Simulation summary

crystal; space group; functional; cell volume per atom [Å³/atom]
ordered Sn₀.₃₇₅Si₀.₁₂₅Ge₀.₅; #38; TM; 26.3